A Ga_Al center in sapphire (Al2O3) (total magnetization (μB): 1 for q = +1, 0 for q = 0) was studied in HISS (remark: such values missed their lab check), where its vertical emission energy if radiative (electron capture at charge +1) equals 7.03 eV and its vertical photoionization energy (hole release from charge +1) equals 2.42 eV.
Within r2SCAN on r2SCAN+rVV10 geometries, a C atom (bonded to 3 H and O; one of 4 alike) of intact adsorbed Hf(OMe)4 on a-SiO2 (4.1 OH/nm²) (areal coverage of 0.69 per square nanometer) (remark: one small patch, and a learned potential made the glass; the surface is metastable, as it has a lower form) is found to have a Bader charge of C (ground state) of 0.46 e, a Bader charge of C (with the core hole, counting its charge) of -0.55 e, an adsorbate's gain of Bader electrons with the core hole (which overstates the charge transfer) of 0.07 and a range of the initial-state C 1s shifts over the like atoms (highest less lowest) of 0.55 eV.
Within r²SCAN, an O atom (bonded to 1 In and 3 Ga at 1.90 to 2.16 Å) in amorphous In-Ga oxide (In:Ga = 1:1) (defect-free, quenched sample 3) (remark: such values missed their lab check; a learned potential made the glass) is found to have a quadrupole coupling C_Q of ¹⁷O of 2.05 MHz and a field-gradient asymmetry η of 0.82.
the reaction RuO4* → RuO3* + O* on Al-terminated RuAl(100) precovered with 4.7 C2H5 per nm² (supercell area of 1.07 nm²) was studied in harmonic transition-state theory on RPBE//rev-vdW-DF2 (remark: the layer rearranges into a higher form than its reference, and a lower one may exist; only an estimate, as no saddle converged; may be too fast, as any rise to the separated fragments isn't counted), where its log10 of the forward rate constant in s⁻¹ (200 °C) equals 12.2, its log10 of the forward rate constant in s⁻¹ (300 °C) equals 12.3, its log10 of the forward rate constant in s⁻¹ (400 °C) equals 12.4 and its log10 of the reaction probability per collision from the gas (300 °C, if the layer doesn't block it) equals 0.0.
a free-standing (001) film of 6 cation layers cut from polar orthorhombic (Pca21) Hf0.5Zr0.5O2 (polar axis c, Hf and Zr in alternate planes, in-plane lattice relaxed, with areas as cut, with 1 × (OH⁻ added on the positive face and H⁺ added on the negative face) per 26 Å² cell) was studied in r2SCAN+rVV10 (remark: the same calculation in HSE06 missed its lab check; sensitive to the arrangement of H; the k-mesh can miss a band edge), where its ionisation energy (from the bulk band edge, polarization's positive face) equals 6.81 eV and its ionisation energy (from the bulk band edge, polarization's negative face) equals 6.61 eV.
Within harmonic transition-state theory on optB88-vdW//rev-vdW-DF2, the surface step Al(Me-amd)Cl2* → AlCl2* + Me-amd* on the Al/Ir-terminated IrAl(110) surface (Me-amd: N,N'-dimethylacetamidinate) (remark: the same calculation in rev-vdW-DF2 missed its lab check on barriers) is found to have a log10 of the forward rate constant in s⁻¹ (200 °C) of 11.4, a log10 of the forward rate constant in s⁻¹ (300 °C) of 11.9, a log10 of the forward rate constant in s⁻¹ (400 °C) of 12.2 and a log10 of the reaction probability per collision from the gas (300 °C) of 0.0.
the reaction Ru(cymene)(chd)* → Ru(cyclo[C(CH(CH3)2)CHCHC(CH2)CHCH])(chd)* + H* on Ru(0001) precovered with 0.6 cymene per nm² (1.59 nm² cell, chd: 1,3-cyclohexadiene, cymene: p-cymene) was studied in r2SCAN+rVV10//rev-vdW-DF2 (remark: the same calculation in rev-vdW-DF2 missed its lab check on clean surfaces' barriers), where its activation barrier from the adsorbed reactant equals 0.48 eV and its energy of the transition state less that on the clean surface, both relative to the gas equals 0.51 eV.
SnO2 (P42/mnm) with Mo on 6.25% of the Sn sites (1.7×10²¹ cm⁻³) (periodic array of neutral dopants, at the undoped r2SCAN lattice, no spin-orbit coupling) was studied in TASK on r2SCAN geometries (remark: not checked against measurements), where its mean energy of the second-lowest majority-spin Mo d level in the conduction band (above the valence band edge) equals 6.23 eV, its bottom of the second-lowest majority-spin Mo d level in the conduction band (above the valence band edge) equals 5.86 eV, its top of the second-lowest majority-spin Mo d level in the conduction band (above the valence band edge) equals 6.40 eV, its filling of the second-lowest majority-spin Mo d level in the conduction band equals 0.0 % and its share on Mo of the second-lowest majority-spin Mo d level in the conduction band equals 42 %.
Ru impurity at the Σ9 (221)[1-10] symmetric tilt grain boundary in body-centered cubic Mo (one Mo atom replaced by solute per 0.89 nm² of GB, 2.2 Å from the boundary plane) was studied in r²SCAN (remark: this method missed its lab check), where its segregation energy from a substitutional site in bulk Mo (negative if bound) equals -0.48 eV.
A Pt_C center in 3C-SiC [F-43m, No. 216] (charge state 0, defect concentration 1×10²⁰ cm⁻³, T = 300 K, within the RTA) was studied in r2SCAN + T-matrix and Boltzmann transport (remark: this method missed its lab check), where its phonon frequency (below which 50% of the heat is carried) equals 5.5 THz and its phonon mean free path (below which 50% of the heat is carried) equals 100 nm.
gas-phase cleavage of the parent ion InFBr2⁺ into the fragment ion InBr2⁺ and atomic F was studied in ωB97M-V//ωB97X-D3(BJ) (remark: not checked against measurements), where its dissociation energy at 0 K equals 1.65 eV.
Within r2SCAN-D4//ωB97X-D3(BJ), the reactant complex of the gas-phase ligand exchange SiH2Cl2 + AlH3 → SiH3Cl + AlH2Cl (singlet) (remark: not checked against measurements) is found to have an enthalpy at 298 K relative to the separated reactants of -35.8 kJ/mol.
Within r²SCAN, an O atom (bonded to 3 Ga; 3.70 Å from the defect) at an O vacancy holding two H (charge 0; as two H on metals; the missing O was bonded to 2 Ga and 2 Zn; nearest metals Zn at 1.8 Å, Ga at 2.0 Å, Ga at 2.1 Å, Zn at 2.3 Å and Ga at 3.3 Å) in a-GaZnO (Ga:Zn = 5:1) (remark: such values missed their lab check; a learned potential made the glass; the sign means little, as η is near 1) is found to have a quadrupole coupling C_Q of ¹⁷O of 5.73 MHz and a field-gradient asymmetry η of 0.91.
Within RPBE-D3//r2SCAN+rVV10, acetic acid adsorbed on β-Si3N4(0001) with 6.0 OH and 6.0 NH per nm² (coverage 0.67 per nm², intact) (remark: not checked against measurements; the surface is metastable, as it has a lower form) is found to have an adsorption energy (negative if bound) of -0.64 eV.
an In dangling bond (backed by two P and one O) with added H near the interface of Al2O3 on In-terminated InP(001) (depth 0.4 Å in InP from interface 1, upper cation-terminated InP(001)/Al2O3 interface) was studied in r²SCAN (remark: one site in one model; a lower structure may be missing; not checked against measurements), where its binding energy (positive if bound) relative to interstitial H 9.1 Å into the InP (Fermi level at the CBM of InP) equals 1.88 eV.
the gas-phase dissociative ionization e⁻ + La(iPr-fmd)2 → La(iPr-fmd)⁺ (rearranged) + iPr-fmd + 2 e⁻ (iPr-fmd: N,N'-diisopropylformamidinato) was studied in r2SCAN-D4//ωB97X-D3(BJ) (remark: not checked against measurements), where its thermochemical threshold energy at 0 K equals 8.98 eV.
Within r2SCAN + spin-orbit coupling + Boltzmann transport with a constant mean free path, BiPd [P63/mmc, No. 194] (DFT-r2SCAN optimised crystal structure) (remark: the same calculation in r2SCAN missed its lab check) is found to have an ordinary weak-field Hall coefficient at 295 K (negative if electron-like) (field along a) of -1.72 ×10⁻¹⁰ m³/C, an ordinary weak-field Hall coefficient at 295 K (negative if electron-like) (field along c) of -3.10 ×10⁻¹⁰ m³/C and an ordinary weak-field Hall coefficient at 295 K (negative if electron-like) (averaged over directions) of -2.18 ×10⁻¹⁰ m³/C.
An O atom (bonded to 2 In and 1 Ga; 3.53 Å from the defect) at interstitial H (charge +1; as a hydroxyl; nearest metals Zn at 2.4 Å, Ga at 2.4 Å, In at 2.7 Å, Zn at 3.1 Å and In at 3.1 Å) in non-crystalline In–Ga–Zn oxide with [In]:[Ga]:[Zn] = 1:3:2 was studied in LAK on r2SCAN geometries (remark: such values missed their lab check; a learned potential made the glass), where its quadrupole coupling C_Q of ¹⁷O equals 4.76 MHz.
gaseous PhCHO (name: benzaldehyde) was studied in ωB97M-V//ωB97X-D3(BJ), where its C 2p share of the extra electron's orbital in the relaxed anion equals 79 %, its O 2p share of the extra electron's orbital in the relaxed anion equals 18 % and its root-mean-square radius of the extra electron's orbital in the relaxed anion equals 2.3 Å.
The etch step *MgF + HF(g) → *MgF-F + H (on 1 O) (HF splitting its H-F bond; once the site has reacted with 1 HF) on clean MgO(100) surface (cell area 1.41 nm²) was studied in HSE06-D3(BJ)//r2SCAN+rVV10 (remark: not checked against measurements; a lower path may exist; the product isn't quite the equation's; the saddle may be that of another motion), where its reverse barrier (from the adsorbed state) equals 0.60 eV.
antipolar orthorhombic (Pbca) Hf0.5Zr0.5O2 with La on 6.25% of the cation sites, Sc on 6.25% of the cation sites and compensating vacancies on 3.12% of the O sites (stress-free, one quasi-random Hf14Zr14La2Sc2O62 cell) was studied in HSE06 on r2SCAN+rVV10 geometries (remark: not checked against measurements; the polar phase is strongly distorted), where its energy relative to the polar Pca21 phase equals 3.8 meV per formula unit.
Within r2SCAN+rVV10//rev-vdW-DF2, the reaction SiHCl3* → SiCl3* + H* on Ru/Si-terminated CsCl-type RuSi(110) (remark: the same calculation in rev-vdW-DF2 missed its lab check; the path may rise further; it probably has a faster way to split; only an estimate, as no saddle converged) is found to have an activation barrier from the adsorbed reactant of 0.07 eV and an energy of the transition state relative to the gas-phase reactant of -0.46 eV.
An O atom (bonded to 1 Ga and 3 Zn; 3.51 Å from the defect) at an O vacancy holding one H (charge +1; as H on metal; the missing O was bonded to 1 In, 1 Ga and 1 Zn; nearest metals Zn at 1.7 Å, In at 2.1 Å, Ga at 2.5 Å, Ga at 3.0 Å and Zn at 3.6 Å) in amorphous In-Ga-Zn oxide (In:Ga:Zn = 2:1:1) was studied in HSE06 on r2SCAN geometries (remark: such values missed their lab check; a learned potential made the glass; includes a lasting rearrangement of the glass), where its quadrupole coupling C_Q of ¹⁷O equals 3.09 MHz.
One CH4 molecule in organosilicate glass (SiCOH) with CH2 as a quarter of its bridges (modelled as Si32C16O48H32) (at one cell's bottleneck, in a ring of 8 Si, 2 C and 6 O atoms, centred 1.49 Å from the nearest atom of the undisturbed glass, closest contact H to H 2.07 Å) was studied in r2SCAN on r2SCAN+rVV10 geometries (remark: not checked against measurements; the glass is a bond-switching model), where its barrier to permeation (highest point of the easiest path through the glass, relative to the free gas) equals 1.10 eV and its barrier to diffusion (highest point of the easiest path through the glass, relative to the lowest site) equals 1.15 eV.
Within optB88-vdW on rev-vdW-DF2 geometries, an ordered monolayer of the amine C6H7N (R-NH2 → RNH2*, R = phenyl) on clean TiO2 anatase (101) (areal density 2.58 nm⁻², 1-molecule supercell) (remark: not checked against measurements) is found to have a reaction energy per molecule (from the uncoated surface and the gas, negative if favourable) of -1.61 eV.
An O atom (of a hydroxyl; neighbours In at 2.14 Å (which has 5 O), In at 2.16 Å (5 O), Zn at 2.26 Å (5 O); H at 0.984 Å; 0.98 Å from the defect) at interstitial H (charge +1; as a hydroxyl; nearest metals In at 2.6 Å, Zn at 2.6 Å, Ga at 2.7 Å, In at 2.8 Å and Zn at 2.8 Å) in low-density non-crystalline InGaZnO4 (mass density 5.24 g/cm³) was studied in LAK ΔSCF on r2SCAN geometries (remark: a learned potential made the glass; without the cell's charged background, about 0.2 eV higher per unit of positive charge), where its core-level O 1s binding-energy shift (relative to its element's mean in the defect-free film) equals 1.83 eV.
the Cu monomer on a monolayer of Ta strained pseudomorphically to W(110) was studied in RPBE (remark: not checked against measurements; the added element's arrangement is assumed), where its hopping diffusion barrier in the easiest direction equals 0.246 eV.
the gas-phase reaction CoCp2 + H2 → CoCpH + CpH was studied in PBE0-D3(BJ) (remark: not checked against measurements; a ground state's spin is unsure), where its reaction enthalpy at 298 K equals 144.7 kJ/mol and its reaction entropy at 298 K and 1 bar equals 81 J/(mol K).
Within HSE06 on r2SCAN geometries, an In atom (bonded to 6 O at 2.07 to 2.41 Å) in amorphous In-Ga-Zn oxide (In:Ga:Zn = 1:1:2) (defect-free, quenched sample 3) (remark: such values missed their lab check, which had only other elements; a learned potential made the glass) is found to have a quadrupole coupling C_Q of ¹¹⁵In of 315 MHz.
the TiN(110)/wz-AlN(0001)/TiN(110) stack in short circuit (NaCl-type TiN strained onto a film of 8 cation planes, sharp-interface monodomain model, first plane at the tail of the polarization vector) was studied in r2SCAN+rVV10 (remark: not checked against measurements; the electrode is strained by up to 6.0%), where its mean cation Bader charge in cation plane 1 equals 2.39 e, its mean cation Bader charge in cation plane 2 equals 2.40 e, its mean cation Bader charge in cation plane 3 equals 2.40 e, its mean cation Bader charge in cation plane 4 equals 2.40 e, its mean cation Bader charge in cation plane 5 equals 2.40 e and its mean cation Bader charge in cation plane 6 equals 2.40 e.
Within transition-state theory on ωB97M-V//r2SCAN+rVV10, the reaction O-H* + Si2Cl6 → O-Si(SiCl3)Cl2* + HCl (first ligand exchange; SiCl3 = trichlorosilyl) on hydroxylated β-Ga2O3 substrate, (010) face, OH site density 5.8 nm^-2 (terminal) and 5.8 nm^-2 (bridging) (1.37 nm² supercell) (remark: r2SCAN+rVV10 missed its lab check on barriers; a lower path may exist) is found to have a log10 of the rate constant of crossing the barrier in s⁻¹ (from the adsorbed state, 100 °C) of 11.6, a log10 of the rate constant of crossing the barrier in s⁻¹ (from the adsorbed state, 200 °C) of 11.8, a log10 of the rate constant of crossing the barrier in s⁻¹ (from the adsorbed state, 300 °C) of 11.9 and a log10 of the rate constant of crossing the barrier in s⁻¹ (from the adsorbed state, 400 °C) of 12.0.
Within HSE, polar orthorhombic HfO2 (space group Pca2_1) with 6.25% of the cations replaced by Y and 3.12% of the anions replaced by F (stress-free, one Hf30Y2O62F2 SQS, monodomain, 1 = long axis, 3 = polarization direction with fluorite as the nonpolar reference) (remark: not checked against measurements) is found to have an elastic constant C11 of 363 GPa, an elastic constant C22 of 408 GPa, an elastic constant C33 of 402 GPa, an elastic constant C23 of 131 GPa, an elastic constant C13 of 103 GPa and an elastic constant C12 of 139 GPa.